Simulation summary

Q: What does DFT (r2SCAN) give for the recoil ejection of Nb from the surface of bare NbN(100) (kick along the outward normal to the Nb atom, which has 5 Nb-N bonds to the surface and lies 0.35 Å below the highest atom, 0.78 nm² cell at 0 K)?
A: The pre-kick mean Nb-N bond length to the surface is 2.21 Å, the pre-recoil Bader charge Q<sub>B</sub> of the Nb that receives the kick is 1.71 e and the average QTAIM charge of the N atoms directly bonded to it before the impulse is -1.67 e.